Calculated properties

Rh (Fm-3m), (132) face, unreconstructed (111) vicinal | r2SCAN+rVV10 on rescaled PBEsol geometries (remark: not checked against measurements; run without spin, though a magnetic state lies lower) | work function: 4.76 eV; vs experiment: Rh (fcc, Fm-3m): work function = 4.75 eV (polycrystal)